{"formula": "4H-SiC", "case": "Co interstitial (Coᵢ), lowest-energy configuration for each charge state", "xc": "DD-r²SCAN", "remark": "not checked against measurements", "lowest eigenvalue of the elastic dipole tensor in charge state +1, with the Fermi level at the VBM (positive for lattice expansion) [eV]": 5.7, "middle principal elastic dipole moment at charge +1, Fermi level at VBM (sign convention: positive expands the crystal) [eV]": 14.8, "maximum eigenvalue of the elastic dipole tensor P_ij for q = +1 and E_F = E_VBM (positive = expansive) [eV]": 14.8}
{"formula": "baddeleyite-type HfO₂", "case": "Cu interstitial (Cuᵢ), most stable configuration on the diffusion path", "xc": "PBEsol", "remark": "not checked against measurements", "lowest eigenvalue of the elastic dipole tensor in charge state +1, with the Fermi level at the VBM (positive for lattice expansion) [eV]": 3.2, "middle principal elastic dipole moment at charge +1, Fermi level at VBM (sign convention: positive expands the crystal) [eV]": 6.0, "maximum eigenvalue of the elastic dipole tensor P_ij for q = +1 and E_F = E_VBM (positive = expansive) [eV]": 12.7}
{"formula": "wurtzite AlN", "sg": "P63mc", "case": "C on N's site next to O on N's site, in its lowest form at each charge", "xc": "HSE06", "remark": "not checked against measurements", "lowest eigenvalue of the elastic dipole tensor in charge state +1, with the Fermi level at the VBM (positive for lattice expansion) [eV]": 1.4, "middle principal elastic dipole moment at charge +1, Fermi level at VBM (sign convention: positive expands the crystal) [eV]": 3.0, "maximum eigenvalue of the elastic dipole tensor P_ij for q = +1 and E_F = E_VBM (positive = expansive) [eV]": 6.8}
{"formula": "hexagonal GaN", "case": "F-for-N substitution (F_N), lowest-energy configuration for each charge state", "xc": "r²SCAN", "remark": "not checked against measurements", "lowest eigenvalue of the elastic dipole tensor in charge state +2, with the Fermi level at the VBM (positive for lattice expansion) [eV]": 4.1, "middle principal elastic dipole moment at charge +2, Fermi level at VBM (sign convention: positive expands the crystal) [eV]": 10.7, "maximum eigenvalue of the elastic dipole tensor P_ij for q = +2 and E_F = E_VBM (positive = expansive) [eV]": 10.7}